Simulation summary

## CsSrCl3 (space group Cm), -0.75% uniaxial strain along [100]
PBEsol results
remark: doubtful
shortest distance from Cs to its first shell of neighbours: 3.671 Å
longest distance from Cs to its first shell of neighbours: 4.319 Å